r2SCAN meta-GGA run on HfZr7 (Immm), (100)-plane biaxial strain: +2.4% finished: density of states within about 0.2 eV of the Fermi energy = 0.995 states/eV per atom, total energy per atom referenced to zero strain = 17.10 meV/atom, half-trace of the in-plane stress tensor (compression negative) = 4.873 GPa
BEEF-vdW run on TiNi2In (P4/mmm) (remark: without LO-TO splitting) finished: maximum zone-center phonon frequency (no LO-TO splitting) = 270 cm-1
r2SCAN meta-GGA run on Pb2SeTe (R-3m) finished: energy relative to the P4/mmm ordering = -27.43 meV/atom
DFT (PBEsol) run on GeSi3C3Sn (P3m1), uniaxially strained by -1% along [0001] finished: density of states within about 0.4 eV of the Fermi energy = 0.144 states/eV per atom, total energy per atom referenced to zero strain = 0.979 meV/atom, σ_uniaxial (tensile > 0) = -2.272 GPa
HSE06 hybrid DFT run on As2Sb2STe5, ultrathin sheet finished: calculated lowest direct bandgap = 0.863 eV
PET-OMAD-S (machine-learned potential) run on Pd8Sn2Bi (C2/m), +1.6% uniaxial deformation along [100], cell otherwise fixed finished: total energy per atom referenced to zero strain = 2.166 meV/atom, σ_uniaxial (tensile > 0) = 2.575 GPa
DFT (PBEsol) run on Mn2Au3 (I4/mmm) finished: formation enthalpy = -0.01 eV/atom
PET-MAD-S 1.6 (machine-learned potential) run on Pb2SnSiSb4 (I-4), at 4.5 GPa finished: atomic volume = 26.2 Å³ per atom
r2SCAN meta-GGA run on La4ZnCdAs8 (I-42m), uniaxially strained by +0.5% along [100] finished: density of states within about 0.4 eV of the Fermi energy = 0.232 states/eV per atom, total energy per atom referenced to zero strain = 0.244 meV/atom, σ_uniaxial (tensile > 0) = 0.612 GPa
DFT (PBEsol) run on Mo2S3Te, ultrathin sheet (remark: doubtful) finished: ionisation energy = 6.05 eV
M06-SX run on Ta2Ir (I4/mmm) finished: density of states within about 0.2 eV of the Fermi energy = 0.628 states/eV per atom, Fermi-surface average of v_F = 5.695 10⁵ m/s
DFT-LDA run on PdAuAg2 (P-3m1) finished: density of states within about 0.2 eV of the Fermi energy = 0.329 states/eV per atom, Fermi-surface average of v_F = 6.964 10⁵ m/s